With HSE06, of the electrons alone, at long wavelengths, we obtain for Pb4Zr3GeO12 [R3m] a n$_{max}$ − n$_{min}$ of 0.022 and a refractive index (RI) of 2.293.

With r2SCAN with spin-orbit coupling, by independent particles and with the shift to HSE06's gap, at 635 nm, we obtain for MgBe$_{7}$Te$_{8}$ [C2, No. 5] (gap: HSE06, wavelength: 635, thickness: 500) a refractive index at 635 nm including spin-orbit coupling (for photon energies below the direct gap) of 2.70 and an optical birefringence at λ = 635 nm (spin-orbit interaction included, provided ħω is below the direct bandgap) of 0.004.

Calculations on GaVO$_{4}$ (gallium vanadate) [P$\bar{1}$, No. 2] with r2SCAN+U yield a cell volume per atom of 9.7 Å^3/atom.

With r2SCAN's bands fitted to HSE06's (with spin-orbit coupling), we obtain for RbCu2VTe4 [Ama2] (temperature: 600, bands: hse06, doping: 19) a signed HSE06+SOC energy gap of the underlying bands (negative = overlap) of 1.08 eV.